Calculated properties

We ran SevenNet-l3i5 (machine-learned potential) on the (100) surface of Zr2Co2Au [P4/mbm] (6.9 Å film) and found that its surface energy is 1.7 J/m^2.

We ran HISS+SOC on Ti2NbZn3(110) surface [P4/mmm] (film thickness 6.0 Å) (remark: doubtful: it includes the strain energy of another functional's geometry) and found that its surface energy is 2.1 J/m^2.

We ran EAM (force field) on Zr4PtCu(110) surface [P4/mmm] (film thickness 4.6 Å) and found that its surface energy is 1.7 J/m^2.

We ran DFT-PBEsol on Ru5Rh(10-10) surface [R32] (film thickness 4.0 Å) and found that its surface energy is 3.5 J/m^2.

When the (001) surface of AgAl3 [P4/nmm] (15.8 Å film) is calculated with DFT-PBEsol, the surface energy is 1.2 J/m^2.

We ran DFT (r2SCAN) on LaAuS2(001) surface [Pmma] (film thickness 5.8 Å) and found that its surface energy is 0.3 J/m^2.

When Hf3RuZn2(110) surface [P4/mmm] (film thickness 6.9 Å) is calculated with r2SCAN+SOC (remark: doubtful: it includes the strain energy of another functional's geometry), the surface energy is 2.0 J/m^2.

When TiMo2(110) surface [I4/mmm] (film thickness 6.6 Å) is calculated with r2SCAN+SOC, the surface energy is 2.7 J/m^2.

When LuTlS2(11-20) surface [R-3m] (film thickness 3.9 Å) is calculated with DFT-PBEsol, the surface energy is 0.5 J/m^2.

When TiPt(110) surface [P4/mmm] (film thickness 9.8 Å) is calculated with DFT (r2SCAN), the surface energy is 2.3 J/m^2.

We ran BEEF-vdW on the (001) surface of AuSn3Sb [P21/c] (5.9 Å film) (remark: doubtful: it includes the strain energy of another functional's geometry) and found that its surface energy is 0.3 J/m^2.

When CsZnInCl6(11-20) surface [P312] (film thickness 12.9 Å) is calculated with DFT (LDA) (remark: doubtful: it includes the strain energy of another functional's geometry), the surface energy is 0.2 J/m^2.

When HfTi3P2(100) surface [I4mm] (film thickness 5.4 Å) is calculated with hybrid DFT (HSE06) (remark: doubtful: it includes the strain energy of another functional's geometry), the surface energy is 2.1 J/m^2.

When La3In2Ge(10-10) surface [P-3m1] (film thickness 14.0 Å) is calculated with AM05 (remark: doubtful: it includes the strain energy of another functional's geometry), the surface energy is 1.0 J/m^2.

When the (10-10) surface of La3BiSe2 [P-3m1] (15.2 Å film) is calculated with SCAN+rVV10 (remark: doubtful: it includes the strain energy of another functional's geometry), the surface energy is 1.1 J/m^2.

We ran MACE-MPA-0 (machine-learned potential) on the (010) surface of Mg2CdZnSe4 [Cm] (4.2 Å film) and found that its surface energy is 0.3 J/m^2.

We ran DFT-PBEsol on Rh3Pt7(100) surface [C2/m] (film thickness 6.9 Å) and found that its surface energy is 2.5 J/m^2.

We ran DFT (LDA) on Ga5PSb4(100) surface [Imm2] (film thickness 8.5 Å) (remark: doubtful: it includes the strain energy of another functional's geometry) and found that its surface energy is 0.7 J/m^2.

When ScPd2Cu(100) surface [I4/mmm] (film thickness 6.0 Å) is calculated with BEEF-vdW (remark: doubtful: it includes the strain energy of another functional's geometry), the surface energy is 1.5 J/m^2.

We ran MACE-MPA-0 (machine-learned potential) on WMo(010) surface [Cmme] (film thickness 8.9 Å) and found that its surface energy is 3.0 J/m^2.

When La4AuBr5(010) surface [C2/m] (film thickness 4.1 Å) is calculated with DFT (r2SCAN), the surface energy is 0.5 J/m^2.

When Ca6AuSb2(10-10) surface [P-62m] (film thickness 21.3 Å) is calculated with HISS (remark: doubtful: it includes the strain energy of another functional's geometry), the surface energy is 0.5 J/m^2.

When K2SnBr4(001) surface [C2/m] (film thickness 15.7 Å) is calculated with mBEEF (remark: doubtful: it includes the strain energy of another functional's geometry), the surface energy is 0.2 J/m^2.

When Li2MgIn(110) surface [Fm-3m] (film thickness 9.4 Å) is calculated with DFT (r2SCAN), the surface energy is 0.7 J/m^2.